Simulation summary

| Formula | Space group | Method | Magnetic moment [μB/atom] |
|---|---|---|---|
| ZnCO3 | P4_122 | r2SCAN meta-GGA | 0.00 |
| YPtAu2 | Pmmn | r2SCAN meta-GGA | 0.00 |
| ZnTiN2 | Cm | r²SCAN+rVV10 | 0.00 |
| Be20PoS19 | I-4 | r2SCAN meta-GGA | 0.00 |
| Cu12AsSe3S2 | P-1 | DFT (PBEsol) | 0.00 |
| Fe2Pd7 | C2/m | r2SCAN meta-GGA | 1.00 |
| NaTi3O2N2 | R-3m | r2SCAN meta-GGA | 0.00 |
| La2Ru | I4/mmm | r²SCAN+rVV10 | 0.00 |
| MgHfN2 | I4_1/amd | r²SCANh | 0.00 |
| Y3Co13B2 | P6/mmm | r2SCAN meta-GGA | 0.97 |
| Rb2CoAs2O7 | P-421m | r²SCAN+U | 0.00 |
| ZrTiO4 | C2/c | r2SCAN meta-GGA | 0.00 |
| PtRuO4 | Cmmm | r2SCAN meta-GGA | 0.00 |
| AlGeTaO6 | P42nm | r2SCAN meta-GGA | 0.00 |
| SrMgPt | P4/nmm | r2SCAN meta-GGA | 0.00 |
| Ni6GeP2 | P-62c | DFT-LDA | 0.00 |
| CdZn3O4 | Cm | r²SCAN+rVV10 | 0.00 |
| LaSiO3 | P2_1/c | r2SCAN meta-GGA | 0.00 |
| Ca3HfZn10 | Immm | r2SCAN meta-GGA | 0.00 |
| CsZr16Se18 | Pmm2 | r2SCAN meta-GGA | 0.00 |
| paramelaconite (Cu4O3) | - | r²SCAN+U+rVV10 | 0.00 |
| WGaSn | P4/nmm | r2SCAN meta-GGA | 0.00 |
| PdPtAl4 | P4/mmm | r2SCAN meta-GGA | 0.00 |
| Ca6RhCu5As6 | P-62m | HSE06 hybrid DFT | 0.00 |